LDA predicts that a (1 0 0) slab of tetragonal caesium lead bromide (CsPbBr3) [#140] (16.6 Å slab) has a CBM depth below vacuum of 4.14 eV.

LDA gives a sheet of MoSeTe [P-3m1] (1 layer) (remark: doubtful) a CBM depth below vacuum of 3.67 eV.

PW91 predicts that a nanosheet of Al2Cl5F has a CBM depth below vacuum of 2.26 eV.

HSE06@PBE gives the (100) surface of GeSiO4 [P21] (4.3 Å film) a CBM depth below vacuum of 3.48 eV.

r2SCAN predicts that a trigonal Ge3SSeTe(11-20) slab [#156] (6.0 Å slab) has a CBM depth below vacuum of 4.16 eV.

PBE predicts that the (11-20) surface of In2AsSb [P3m1] (6.8 Å film) has a CBM depth below vacuum of 4.20 eV.

HSE06@PBE predicts that a (10-10) slab of aluminium nitride (AlN) (16.3 Å slab) has a CBM depth below vacuum of 2.49 eV. Experimentally, AlN (P63mc) has an electron affinity of 1.9 eV.

PBEsol predicts that a nanosheet of Hf3S4Se2 (remark: doubtful) has a CBM depth below vacuum of 5.02 eV.